Computed values

adsorbed molybdenum cluster of 6 atoms on clean monoclinic ZrO2(-111), minimum-energy configuration found, non-reacted with the surface by DFT-PBEsol (remark: the same calculation in r2SCAN+rVV10 missed its lab check; rests on an intact structure that is metastable against reacting with the surface) -> binding energy per atom against isolated adatoms (positive if bound) 2.73 eV, energy to detach one atom as an isolated adatom 3.57 eV
adsorbed cobalt cluster of 2 atoms on clean monoclinic WO3(001), minimum-energy configuration found, non-reacted with the surface by HSE06+D3(BJ)//r²SCAN+rVV10 (remark: the same calculation in r2SCAN+rVV10 missed its lab check; may include a change of the surface itself; an atom lies within the surface) -> binding energy per atom against isolated adatoms (positive if bound) -0.77 eV, energy to detach one atom as an isolated adatom -1.53 eV
a 2-atom Re cluster on bare RuO2(110), lowest form found, including any reaction with the surface by r²SCAN+rVV10 (remark: this method missed its lab check; it reacts with the surface, and a lower structure may well be missing; the slab's magnetism may be an artefact) -> binding energy per atom against isolated adatoms (positive if bound) 0.13 eV, energy per atom relative to the bulk metal 0.99 eV, binding energy per atom against free atoms (positive if bound) 6.97 eV
Mg_6 on clean rutile TiO2(110), minimum-energy configuration found, non-reacted with the surface by DFT-PBEsol (remark: the same calculation in r2SCAN+rVV10 missed its lab check; a larger cell may hold a lower, longer shape; rests on an intact structure that is metastable against reacting with the surface; depends on the slab's thickness) -> binding energy per atom against isolated adatoms (positive if bound) -0.37 eV, energy to detach one atom as an isolated adatom -0.84 eV, energy per atom relative to the bulk metal -0.25 eV, binding energy per atom against free atoms (positive if bound) 1.97 eV, energy to split into adsorbed clusters of 4 and 2 atoms -1.45 eV, energy to split into adsorbed clusters of 3 and 3 atoms -1.42 eV
a 6-atom Nb cluster on Ir(111), lowest form found, unreacted with the surface by DFT-PBEsol (remark: the same calculation in r2SCAN+rVV10 missed its lab check) -> binding energy per atom against isolated adatoms (positive if bound) -0.26 eV, energy to detach one atom as an isolated adatom -0.22 eV, energy per atom relative to the bulk metal 0.18 eV, energy to split into adsorbed clusters of 4 and 2 atoms 0.12 eV, energy to split into adsorbed clusters of 3 and 3 atoms 0.22 eV
2-atom aluminum nucleus on the clean GaN(10-10) surface, minimum-energy configuration found, non-reacted with the surface by rev-vdW-DF2 (remark: the same calculation in r2SCAN+rVV10 missed its lab check; the intact adatom is only metastable) -> binding energy per atom against isolated adatoms (positive if bound) 0.30 eV, energy to detach one atom as an isolated adatom 0.60 eV
1T-HfS2-monolayer-supported Re4 cluster, minimum-energy configuration found, non-reacted with the surface by DFT-PBEsol (remark: the same calculation in r2SCAN+rVV10 missed its lab check; rests on an intact structure that is metastable against reacting with the surface; a cluster reacted with the surface in this method; the flat form isn't level) -> binding energy per atom against isolated adatoms (positive if bound) 0.62 eV, energy per atom relative to the bulk metal 3.00 eV, binding energy per atom against free atoms (positive if bound) 5.78 eV, energy to split into adsorbed clusters of 2 and 2 atoms 4.69 eV
6-atom Sn cluster on bare β-Si3N4(0001), minimum-energy configuration found, non-reacted with the surface by DFT-PBEsol (remark: the same calculation in r2SCAN+rVV10 missed its lab check; the surface is metastable, as it has a lower form) -> binding energy per atom against isolated adatoms (positive if bound) 0.47 eV, energy to detach one atom as an isolated adatom 0.80 eV, energy to split into adsorbed clusters of 4 and 2 atoms 0.86 eV, energy to split into adsorbed clusters of 3 and 3 atoms 0.48 eV
cluster of 3 Nb atoms on α-cristobalite SiO2(101) terminated by 2.4 OSi(CH3)3 and 2.4 OH groups per square nanometer, minimum-energy configuration found, non-reacted with the surface by DFT-PBEsol (remark: the same calculation in r2SCAN+rVV10 missed its lab check; an atom lies within the surface; may include a change of the surface itself; rests on an intact structure that is metastable against reacting with the surface; a cluster reacted with the surface in this method; the heaped form may be barely stable, or a saddle) -> binding energy per atom against isolated adatoms (positive if bound) 3.09 eV
2-atom titanium cluster on the (111) surface of silver, minimum-energy configuration found, non-reacted with the surface by RPBE (remark: the same calculation in r2SCAN+rVV10 missed its lab check) -> binding energy per atom against isolated adatoms (positive if bound) 0.62 eV, energy to detach one atom as an isolated adatom 1.24 eV, energy per atom relative to the bulk metal 2.04 eV, binding energy per atom against free atoms (positive if bound) 2.77 eV
Pt_6 on W(110)-(2×1)-O (0.5 ML, threefold hollow sites), minimum-energy configuration found, non-reacted with the surface by RPBE (remark: the same calculation in r2SCAN+rVV10 missed its lab check; a larger cell may hold a lower, longer shape; rests on an intact structure that is metastable against reacting with the surface) -> binding energy per atom against isolated adatoms (positive if bound) -0.44 eV, energy to detach one atom as an isolated adatom -0.37 eV, energy per atom relative to the bulk metal 0.56 eV, binding energy per atom against free atoms (positive if bound) 4.27 eV, energy to split into adsorbed clusters of 4 and 2 atoms -1.62 eV, energy to split into adsorbed clusters of 3 and 3 atoms -3.35 eV
cluster of 4 zinc atoms on a bare (10-10)-oriented wurtzite ZnO substrate, minimum-energy configuration found, non-reacted with the surface by DFT-PBEsol (remark: the same calculation in r2SCAN+rVV10 missed its lab check) -> binding energy per atom against isolated adatoms (positive if bound) 0.15 eV, energy to detach one atom as an isolated adatom 0.67 eV, energy per atom relative to the bulk metal 0.52 eV, binding energy per atom against free atoms (positive if bound) 1.06 eV, energy to split into adsorbed clusters of 2 and 2 atoms 0.81 eV